Computed values

We ran r2SCAN on a (110)-oriented surface of intermetallic Mn2FeNi [P4/mmm, tetragonal] (film thickness 4.0 Å) and found that its E_vac − EF is 4.11 eV.